- orthorhombic Ag2OF (#51): r²SCAN density ρ 7.08 g/cm^3, ΔE vs. competing phases 44 meV/atom, crystal binding energy relative to isolated atoms 2.98 eV atom⁻¹, total DOS at the Fermi energy 0.27 per eV per atom
- CoSn2O2F3 (P21/c): r2SCAN+U+rVV10 density ρ 5.65 g/cm^3, ΔE vs. competing phases 47 meV/atom